Simulation summary

Within LDA, LiInW2O6 (space group No. 225) (remark: doubtful: the cell and its end members may not have kept one structure) is found to have an energy of mixing from LiWO3 and InWO3 in the R-3c structure of 53.47 meV/atom.